Relaxed structures from a DFT study of Al on Si's site at the Si core of the Frank partial of vacancy type in SiC (P63mc)

They can include metastable forms and reference structures, such as a clean host or a free molecule. Learned potentials proposed many of the starting structures, and made any amorphous part.

The host after the guest has left (360 C and 360 Si atoms), relaxed in r2SCAN:
720
Lattice="15.9459 -19.0004 0.0069 16.0182 19.0004 0.1043 0 0 12.3107" pbc="T T T"
Si 21.267 -10.883 0.046
C 15.933 -9.078 0.032
Si 19.47 -8.438 0.048
C 14.189 -6.491 0.047
C 21.252 -8.995 0.052
Si 24.797 -8.032 0.068
C 19.473 -6.554 0.064
Si 15.975 -5.932 0.061
Si 21.226 -5.873 0.07
C 16.019 -4.063 0.088
C 21.231 -4.016 0.084
C 10.704 -3.709 0.063
Si 17.782 -3.441 0.089
Si 12.543 -3.337 0.092
Si 22.963 -3.34 0.098
C 17.854 -1.569 0.111
C 23.064 -1.485 0.137
Si 16.118 -0.936 0.128
Si 21.295 -0.934 0.117
C 16.108 0.929 0.147
C 21.226 0.901 0.11
Si 19.506 1.544 0.117
C 8.988 2.866 0.117
C 24.694 3.119 0.113
Si 26.528 3.313 0.109
C 14.288 3.411 0.143
C 19.488 3.417 0.109
Si 10.732 3.748 0.145
Si 21.252 3.97 0.101
Si 16.028 4.056 0.126
C 10.689 5.608 0.111
Si 7.121 5.749 0.068
C 21.278 5.837 0.089
C 16.009 5.931 0.107
Si 12.458 6.378 0.11
Si 17.771 6.567 0.099
C 7.129 7.657 0.067
C 12.467 8.258 0.094
C 17.768 8.461 0.086
Si 10.66 8.687 0.088
Si 15.992 9.076 0.088
C 10.661 10.571 0.072
C 12.683 -1.511 0.166
Si 10.974 -0.869 0.222
Si 14.378 1.55 0.179
C 11.038 0.919 0.279
Si 24.306 1.342 0.318
Si 9.219 1.025 0.392
Si 6.359 0.229 1.229
C 7.996 -3.32 1.411
Si 4.46 -2.308 1.432
C 4.497 -0.358 1.36
C 16.794 -16.753 1.493
C 18.624 -14.2 1.53
C 13.241 -14.039 1.524
Si 15.038 -13.487 1.531
C 9.735 -11.1 1.532
Si 13.288 -10.823 1.547
C 7.944 -8.39 1.511
Si 11.511 -8.149 1.545
C 6.163 -5.677 1.485
Si 7.968 -5.227 1.469
C 2.631 -2.904 1.464
Si 0.812 0.325 1.459
C 6.352 2.285 1.484
Si 2.675 2.879 1.484
Si 20.412 -13.517 1.553
C 15.045 -11.572 1.551
C 20.404 -11.588 1.577
Si 18.61 -10.997 1.566
C 18.596 -9.099 1.582
C 13.264 -8.932 1.559
C 23.925 -8.744 1.606
Si 16.827 -8.459 1.577
Si 22.116 -8.307 1.598
C 16.837 -6.572 1.597
C 22.113 -6.442 1.607
C 11.515 -6.267 1.558
Si 18.602 -5.941 1.605
Si 13.334 -5.833 1.588
Si 23.863 -5.719 1.615
C 18.631 -4.071 1.625
C 13.39 -3.985 1.627
C 23.84 -3.908 1.621
Si 15.174 -3.419 1.632
Si 20.379 -3.413 1.627
Si 9.814 -3.012 1.605
Si 25.477 -2.966 1.617
C 29.115 -2.933 1.605
Si 24.195 -1.105 1.622
C 30.919 -0.308 1.596
C 25.296 0.43 1.609
Si 27.194 0.54 1.622
Si 22.178 1.506 1.621
C 27.38 2.518 1.619
Si 29.197 3.029 1.621
Si 8.04 3.31 1.631
C 22.092 3.364 1.643
C 8.031 5.221 1.618
C 23.934 5.659 1.635
C 18.641 5.927 1.638
Si 25.756 6.002 1.633
Si 9.779 6.101 1.643
Si 15.125 6.537 1.644
Si 20.419 6.495 1.632
C 9.798 7.985 1.628
Si 7.984 8.377 1.608
C 15.122 8.425 1.63
C 20.419 8.383 1.622
Si 23.994 8.718 1.624
Si 13.328 8.945 1.63
Si 18.657 9.071 1.623
C 13.316 10.847 1.616
C 18.642 10.973 1.611
Si 11.507 11.309 1.609
Si 22.202 11.411 1.609
Si 16.859 11.63 1.612
C 11.489 13.233 1.599
C 16.842 13.554 1.6
Si 13.217 14.087 1.604
Si 18.64 14.17 1.59
Si 14.981 16.749 1.589
C 15.265 -1.556 1.669
C 20.452 -1.557 1.652
Si 13.541 -0.915 1.702
Si 18.706 -0.94 1.654
C 13.559 0.926 1.731
C 18.676 0.925 1.661
Si 16.946 1.56 1.679
C 11.676 3.323 1.695
C 16.891 3.438 1.664
Si 23.877 3.817 1.653
Si 13.407 3.991 1.679
Si 18.642 4.049 1.652
C 13.37 5.843 1.652
C 9.944 -1.179 1.791
Si 11.822 1.508 1.792
C 8.76 -0.07 2.042
C 7.282 -0.563 2.614
Si 7.181 -2.513 2.906
Si 3.575 0.305 2.935
C 14.055 -16.691 3.043
Si 15.884 -16.096 3.04
Si 8.845 -7.851 3.049
C 8.829 -5.952 3.026
Si 5.313 -4.951 3.018
C 5.346 -3.005 2.979
C 1.728 -0.326 2.983
C 3.593 2.237 3.013
Si 5.41 2.909 3.033
C 15.921 -14.173 3.064
Si 17.719 -13.555 3.073
Si 12.389 -13.293 3.069
C 17.72 -11.638 3.099
C 12.39 -11.382 3.083
Si 15.945 -10.969 3.095
Si 21.266 -10.885 3.125
Si 10.639 -10.569 3.074
C 15.934 -9.076 3.111
C 21.251 -8.999 3.131
C 10.6 -8.679 3.079
Si 14.176 -8.367 3.104
Si 19.471 -8.436 3.126
Si 24.799 -8.041 3.15
C 19.476 -6.55 3.142
C 14.19 -6.49 3.125
Si 15.975 -5.932 3.139
Si 21.231 -5.869 3.147
Si 10.657 -5.573 3.097
C 10.704 -3.709 3.14
C 26.489 -3.325 3.15
Si 28.161 -2.329 3.145
C 28.096 -0.269 3.135
Si 29.976 0.356 3.136
C 5.387 4.872 3.084
Si 7.121 5.749 3.145
C 7.129 7.655 3.144
C 10.665 10.568 3.15
C 21.303 10.844 3.149
Si 19.538 11.583 3.148
C 14.147 13.496 3.144
C 19.528 13.504 3.132
Si 15.93 14.185 3.138
C 15.907 16.116 3.127
Si 17.733 16.748 3.107
C 24.801 -6.173 3.152
Si 26.516 -5.257 3.152
C 16.02 -4.063 3.166
C 21.244 -4.006 3.159
Si 17.783 -3.44 3.167
Si 12.542 -3.337 3.17
Si 22.983 -3.321 3.157
C 17.854 -1.568 3.191
C 12.681 -1.512 3.243
C 23.145 -1.43 3.163
Si 16.119 -0.936 3.207
Si 21.344 -0.91 3.173
C 16.116 0.929 3.224
C 21.275 0.912 3.181
Si 24.481 1.251 3.212
Si 19.542 1.54 3.193
C 8.987 2.866 3.195
C 24.726 3.098 3.16
Si 26.551 3.33 3.164
C 14.29 3.411 3.22
C 19.491 3.416 3.189
Si 10.732 3.748 3.223
Si 21.254 3.972 3.186
Si 16.03 4.055 3.203
C 26.614 5.254 3.167
C 10.689 5.607 3.189
C 21.278 5.842 3.174
C 16.009 5.93 3.184
Si 23.074 6.331 3.171
Si 12.458 6.377 3.188
Si 17.772 6.567 3.176
C 23.076 8.206 3.164
C 12.469 8.256 3.172
C 17.768 8.461 3.164
Si 10.662 8.685 3.165
Si 21.321 8.952 3.16
Si 15.992 9.077 3.166
C 15.974 10.981 3.153
Si 14.174 11.553 3.153
Si 10.973 -0.869 3.299
Si 14.383 1.55 3.256
C 11.037 0.919 3.356
Si 9.219 1.025 3.469
Si 6.359 0.229 4.306
C 4.497 -0.359 4.437
Si 7.968 -5.227 4.547
C 7.996 -3.32 4.489
C 2.63 -2.904 4.541
Si 4.46 -2.308 4.509
Si 0.798 0.324 4.535
C 16.791 -16.754 4.571
C 18.623 -14.201 4.608
C 13.244 -14.034 4.602
Si 15.039 -13.486 4.607
Si 20.411 -13.518 4.631
C 15.047 -11.57 4.629
C 9.734 -11.097 4.61
Si 18.61 -10.997 4.644
Si 13.29 -10.821 4.624
C 13.265 -8.931 4.638
C 7.945 -8.386 4.589
Si 11.511 -8.148 4.623
C 11.514 -6.267 4.637
C 6.163 -5.677 4.563
C 6.352 2.285 4.562
Si 2.672 2.878 4.561
C 20.403 -11.589 4.655
C 18.596 -9.099 4.659
C 23.924 -8.748 4.685
Si 16.828 -8.458 4.655
Si 22.117 -8.307 4.675
C 16.838 -6.57 4.675
C 22.115 -6.441 4.684
Si 18.605 -5.938 4.682
Si 13.334 -5.833 4.666
Si 23.863 -5.712 4.688
C 18.638 -4.067 4.7
C 13.389 -3.985 4.704
C 23.84 -3.895 4.692
Si 15.173 -3.42 4.709
Si 20.389 -3.404 4.699
Si 9.814 -3.012 4.683
Si 25.484 -2.962 4.691
C 29.112 -2.931 4.684
C 15.262 -1.556 4.744
C 20.481 -1.546 4.712
Si 24.224 -1.078 4.693
Si 18.724 -0.939 4.723
C 30.906 -0.306 4.667
C 25.358 0.438 4.681
Si 27.224 0.529 4.683
C 18.694 0.925 4.736
Si 22.256 1.472 4.728
C 27.387 2.528 4.693
Si 29.198 3.032 4.691
Si 8.039 3.31 4.709
C 22.11 3.341 4.716
C 16.892 3.437 4.741
Si 23.891 3.794 4.701
Si 18.641 4.048 4.727
C 8.031 5.221 4.696
C 23.94 5.647 4.702
C 13.371 5.843 4.73
C 18.64 5.927 4.715
Si 25.759 6.005 4.706
Si 9.779 6.1 4.72
Si 15.126 6.536 4.722
Si 20.416 6.502 4.708
C 9.799 7.985 4.706
Si 7.983 8.375 4.686
C 15.123 8.424 4.707
C 20.417 8.387 4.699
Si 23.995 8.724 4.701
Si 13.33 8.943 4.708
Si 18.656 9.073 4.7
C 13.318 10.845 4.694
C 18.641 10.974 4.689
Si 11.509 11.304 4.689
Si 22.201 11.412 4.687
Si 16.858 11.631 4.69
C 11.494 13.222 4.684
C 16.841 13.554 4.678
Si 13.216 14.09 4.682
Si 18.639 14.17 4.668
Si 14.975 16.754 4.666
Si 13.539 -0.915 4.778
C 13.559 0.926 4.806
Si 16.958 1.56 4.754
C 11.676 3.323 4.772
Si 13.408 3.991 4.757
C 9.944 -1.179 4.868
Si 11.822 1.508 4.868
C 8.76 -0.07 5.12
C 7.281 -0.563 5.691
Si 7.18 -2.513 5.984
Si 3.574 0.305 6.011
C 14.054 -16.692 6.121
Si 15.884 -16.096 6.116
C 15.921 -14.173 6.142
Si 12.388 -13.294 6.142
Si 8.845 -7.851 6.128
C 8.829 -5.952 6.104
Si 5.313 -4.951 6.095
C 5.346 -3.005 6.057
C 1.728 -0.326 6.058
Si 24.488 1.25 6.141
C 3.593 2.237 6.09
Si 5.41 2.909 6.111
Si 17.719 -13.555 6.151
C 17.72 -11.638 6.177
C 12.389 -11.383 6.16
Si 15.945 -10.97 6.172
Si 21.266 -10.885 6.202
Si 10.639 -10.57 6.151
C 15.934 -9.076 6.189
C 21.251 -8.999 6.209
C 10.599 -8.679 6.157
Si 14.176 -8.367 6.183
Si 19.471 -8.436 6.203
Si 24.799 -8.04 6.225
C 19.475 -6.55 6.219
C 14.19 -6.49 6.203
C 24.8 -6.172 6.225
Si 15.975 -5.932 6.216
Si 21.231 -5.868 6.223
Si 10.657 -5.573 6.175
Si 26.516 -5.257 6.229
C 16.02 -4.063 6.242
C 21.244 -4.006 6.234
C 10.704 -3.709 6.218
Si 17.783 -3.44 6.24
Si 12.542 -3.337 6.247
Si 22.983 -3.32 6.229
C 26.488 -3.325 6.23
Si 28.16 -2.329 6.223
C 23.144 -1.429 6.229
C 28.092 -0.268 6.228
Si 29.974 0.356 6.21
C 24.721 3.096 6.237
Si 26.55 3.328 6.228
Si 21.252 3.974 6.246
C 5.387 4.872 6.162
C 26.613 5.252 6.242
Si 7.121 5.749 6.223
C 21.278 5.843 6.243
Si 23.074 6.33 6.235
C 7.129 7.655 6.223
C 23.077 8.205 6.237
C 12.469 8.256 6.25
C 17.768 8.461 6.242
Si 10.662 8.685 6.244
Si 21.321 8.952 6.237
Si 15.992 9.077 6.243
C 10.665 10.568 6.23
C 21.303 10.844 6.227
C 15.974 10.981 6.231
Si 14.174 11.553 6.23
Si 19.538 11.583 6.225
C 14.147 13.496 6.222
C 19.528 13.504 6.209
Si 15.93 14.185 6.215
C 15.907 16.116 6.203
Si 17.733 16.748 6.184
C 17.853 -1.568 6.256
C 12.681 -1.512 6.321
Si 16.118 -0.936 6.278
Si 21.344 -0.911 6.251
C 16.114 0.929 6.295
C 21.274 0.914 6.275
Si 19.54 1.542 6.275
Si 14.382 1.55 6.331
C 8.987 2.866 6.272
C 14.289 3.411 6.298
C 19.49 3.416 6.264
Si 10.732 3.748 6.301
Si 16.03 4.055 6.279
C 10.689 5.607 6.266
C 16.009 5.93 6.262
Si 12.458 6.377 6.265
Si 17.771 6.567 6.253
Si 10.973 -0.869 6.377
C 11.037 0.919 6.433
Si 9.219 1.025 6.546
Si 6.359 0.229 7.383
C 4.497 -0.358 7.514
C 16.794 -16.753 7.648
C 6.163 -5.677 7.641
Si 7.968 -5.227 7.625
C 7.996 -3.32 7.567
C 2.631 -2.904 7.618
Si 4.46 -2.308 7.586
Si 0.811 0.325 7.609
C 6.352 2.285 7.639
Si 2.675 2.879 7.638
C 18.624 -14.2 7.686
C 13.24 -14.04 7.679
Si 15.037 -13.488 7.683
Si 20.412 -13.517 7.709
C 15.044 -11.572 7.706
C 20.404 -11.588 7.734
C 9.734 -11.101 7.688
Si 18.61 -10.997 7.721
Si 13.287 -10.824 7.702
C 18.596 -9.099 7.737
C 13.264 -8.933 7.716
Si 16.827 -8.459 7.733
C 7.944 -8.391 7.667
Si 11.511 -8.149 7.702
C 11.515 -6.267 7.715
Si 13.334 -5.833 7.744
C 30.918 -0.308 7.737
Si 27.186 0.541 7.746
Si 18.64 14.17 7.745
Si 14.98 16.749 7.743
C 23.925 -8.744 7.764
Si 22.116 -8.307 7.752
C 16.837 -6.572 7.753
C 22.113 -6.442 7.761
Si 18.602 -5.941 7.759
Si 23.862 -5.718 7.761
C 18.631 -4.071 7.776
C 13.39 -3.985 7.782
C 23.839 -3.907 7.763
Si 15.174 -3.419 7.786
Si 20.379 -3.413 7.771
Si 9.814 -3.012 7.761
Si 25.478 -2.966 7.766
C 29.114 -2.932 7.762
C 15.265 -1.555 7.82
C 20.45 -1.557 7.771
Si 24.192 -1.108 7.768
Si 18.704 -0.939 7.792
C 25.28 0.435 7.762
C 18.672 0.925 7.81
Si 22.15 1.513 7.841
Si 16.943 1.561 7.829
C 27.377 2.517 7.767
Si 29.195 3.029 7.76
Si 8.04 3.31 7.787
C 11.676 3.323 7.85
C 16.89 3.438 7.818
C 22.086 3.369 7.789
Si 23.874 3.815 7.752
Si 13.407 3.991 7.834
Si 18.64 4.05 7.802
C 8.031 5.221 7.774
C 23.933 5.657 7.769
C 13.37 5.843 7.807
C 18.641 5.928 7.793
Si 25.755 6 7.779
Si 9.779 6.101 7.798
Si 15.125 6.537 7.799
Si 20.418 6.496 7.785
C 9.798 7.985 7.784
Si 7.984 8.378 7.765
C 15.122 8.425 7.785
C 20.419 8.383 7.778
Si 23.994 8.718 7.779
Si 13.328 8.945 7.785
Si 18.657 9.071 7.778
C 13.316 10.847 7.772
C 18.642 10.973 7.767
Si 11.507 11.309 7.77
Si 22.202 11.411 7.765
Si 16.859 11.63 7.767
C 11.489 13.233 7.769
C 16.842 13.554 7.755
Si 13.217 14.087 7.76
C 9.944 -1.179 7.946
Si 13.541 -0.915 7.855
C 13.559 0.927 7.882
Si 11.822 1.508 7.945
C 8.76 -0.07 8.197
C 7.282 -0.563 8.769
C 5.346 -3.005 9.134
Si 7.181 -2.513 9.061
C 1.732 -0.325 9.136
Si 3.578 0.305 9.088
Si 24.291 1.341 9.068
C 14.057 -16.689 9.196
Si 15.895 -16.091 9.192
C 15.921 -14.173 9.219
Si 17.721 -13.554 9.228
Si 12.38 -13.302 9.217
C 12.385 -11.391 9.238
Si 15.943 -10.972 9.249
Si 10.636 -10.574 9.23
C 10.599 -8.682 9.235
Si 8.845 -7.853 9.206
C 8.829 -5.953 9.182
Si 5.313 -4.951 9.173
C 3.594 2.237 9.168
Si 5.411 2.909 9.188
C 5.388 4.872 9.24
C 17.719 -11.638 9.254
Si 21.267 -10.883 9.281
C 15.933 -9.078 9.267
C 21.252 -8.995 9.288
Si 14.175 -8.368 9.26
Si 19.47 -8.438 9.281
Si 24.797 -8.032 9.307
C 19.472 -6.554 9.297
C 14.189 -6.491 9.281
C 24.797 -6.158 9.308
Si 15.975 -5.932 9.294
Si 21.226 -5.873 9.3
Si 10.657 -5.573 9.253
Si 26.509 -5.242 9.314
C 16.019 -4.063 9.32
C 21.231 -4.016 9.31
C 10.704 -3.709 9.296
Si 17.782 -3.441 9.319
Si 12.543 -3.337 9.325
Si 22.963 -3.339 9.289
C 26.475 -3.288 9.319
Si 28.168 -2.351 9.301
C 17.854 -1.569 9.337
C 23.062 -1.482 9.259
Si 21.292 -0.935 9.306
C 28.099 -0.272 9.284
Si 30.034 0.368 9.276
C 21.213 0.9 9.344
C 24.691 3.115 9.286
Si 26.525 3.311 9.284
C 19.485 3.418 9.345
Si 21.249 3.974 9.334
C 26.605 5.232 9.322
C 10.689 5.608 9.344
Si 7.121 5.749 9.301
C 21.277 5.839 9.33
C 16.009 5.931 9.34
Si 23.075 6.32 9.318
Si 12.458 6.378 9.343
Si 17.771 6.567 9.331
C 7.129 7.657 9.3
C 23.077 8.197 9.318
C 12.467 8.258 9.327
C 17.768 8.461 9.319
Si 10.66 8.687 9.321
Si 21.322 8.949 9.315
Si 15.992 9.076 9.321
C 10.661 10.571 9.308
C 21.304 10.842 9.305
C 15.974 10.981 9.309
Si 14.175 11.552 9.308
Si 19.539 11.582 9.303
C 14.149 13.495 9.299
C 19.529 13.504 9.287
Si 15.932 14.183 9.293
C 15.91 16.116 9.281
Si 17.736 16.748 9.262
C 12.683 -1.511 9.398
Si 16.118 -0.936 9.358
C 16.108 0.929 9.374
Si 19.497 1.545 9.352
Si 14.378 1.55 9.409
C 8.988 2.866 9.35
C 14.288 3.411 9.375
Si 10.732 3.748 9.378
Si 16.028 4.056 9.357
Si 10.974 -0.869 9.454
C 11.038 0.919 9.511
Si 9.219 1.025 9.624
Si 6.36 0.229 10.461
C 7.996 -3.32 10.644
C 4.498 -0.358 10.593
C 16.796 -16.752 10.726
C 7.944 -8.392 10.744
C 6.163 -5.678 10.718
Si 7.968 -5.227 10.702
C 2.632 -2.904 10.697
Si 4.461 -2.308 10.664
Si 0.819 0.326 10.689
C 6.353 2.285 10.717
Si 2.678 2.88 10.717
C 18.624 -14.2 10.763
C 13.231 -14.047 10.757
Si 15.039 -13.491 10.762
Si 20.413 -13.517 10.786
C 15.041 -11.576 10.784
C 20.403 -11.588 10.811
C 9.73 -11.11 10.765
Si 18.61 -10.997 10.799
Si 13.285 -10.826 10.779
C 18.596 -9.1 10.814
C 13.264 -8.935 10.793
C 23.925 -8.743 10.84
Si 16.827 -8.46 10.81
Si 22.12 -8.298 10.83
Si 11.511 -8.149 10.779
C 16.836 -6.572 10.83
C 22.12 -6.426 10.84
C 11.515 -6.268 10.792
Si 18.601 -5.942 10.837
Si 13.334 -5.833 10.821
Si 23.87 -5.679 10.843
C 23.846 -3.841 10.848
Si 9.814 -3.012 10.838
C 29.119 -2.934 10.839
Si 25.471 -2.846 10.847
C 30.922 -0.304 10.821
Si 27.571 0.586 10.84
C 27.344 2.481 10.848
Si 29.219 3.032 10.846
Si 7.983 8.378 10.842
C 13.316 10.848 10.849
C 18.642 10.973 10.844
Si 11.507 11.309 10.845
Si 22.202 11.41 10.842
Si 16.859 11.63 10.845
C 11.492 13.232 10.839
C 16.843 13.554 10.833
Si 13.22 14.083 10.837
Si 18.641 14.17 10.823
Si 14.986 16.748 10.821
C 18.631 -4.071 10.856
C 13.39 -3.985 10.859
Si 15.174 -3.419 10.864
Si 20.38 -3.416 10.855
C 15.265 -1.555 10.9
C 20.458 -1.557 10.867
Si 23.917 -1.045 10.853
Si 13.541 -0.915 10.934
Si 18.703 -0.941 10.879
C 23.912 0.777 10.851
C 18.66 0.923 10.893
Si 22.084 1.443 10.877
Si 16.935 1.56 10.91
Si 8.04 3.31 10.864
C 11.676 3.323 10.928
C 22.099 3.306 10.87
C 16.887 3.438 10.897
Si 23.879 3.773 10.858
Si 13.407 3.991 10.912
Si 18.636 4.052 10.884
C 8.031 5.221 10.851
C 23.93 5.627 10.858
C 13.37 5.844 10.885
C 18.639 5.929 10.871
Si 25.75 5.989 10.862
Si 9.779 6.101 10.876
Si 15.125 6.537 10.877
Si 20.416 6.5 10.864
C 9.798 7.986 10.862
C 15.122 8.425 10.863
C 20.418 8.385 10.855
Si 23.993 8.717 10.857
Si 13.328 8.945 10.863
Si 18.656 9.072 10.856
C 9.945 -1.179 11.024
C 13.558 0.927 10.962
Si 11.822 1.508 11.024
C 8.761 -0.07 11.275
C 7.282 -0.563 11.847
Si 7.181 -2.513 12.139
C 5.346 -3.005 12.212
C 1.732 -0.325 12.216
Si 3.578 0.305 12.167
C 3.594 2.237 12.246
C 14.058 -16.689 12.277
Si 15.895 -16.091 12.273
C 15.921 -14.172 12.297
Si 17.721 -13.554 12.306
Si 12.381 -13.301 12.304
C 17.719 -11.638 12.332
C 12.385 -11.39 12.315
Si 15.944 -10.972 12.328
Si 10.636 -10.573 12.306
C 10.599 -8.682 12.311
Si 14.175 -8.368 12.337
Si 8.845 -7.853 12.283
C 8.829 -5.953 12.259
Si 10.657 -5.573 12.33
Si 5.313 -4.951 12.25
Si 5.411 2.909 12.266
C 5.388 4.872 12.317
Si 17.736 16.748 12.34
C 24.797 -6.158 12.379
Si 26.509 -5.241 12.377
C 26.475 -3.287 12.372
Si 28.17 -2.351 12.378
C 28.104 -0.273 12.39
Si 30.036 0.368 12.378
C 26.606 5.233 12.397
Si 23.075 6.32 12.399
C 23.077 8.197 12.395
Si 21.322 8.949 12.393
C 21.304 10.842 12.383
C 15.974 10.981 12.386
Si 14.175 11.552 12.386
Si 19.539 11.582 12.381
C 14.149 13.495 12.377
C 19.529 13.504 12.365
Si 15.932 14.184 12.371
C 15.91 16.116 12.359
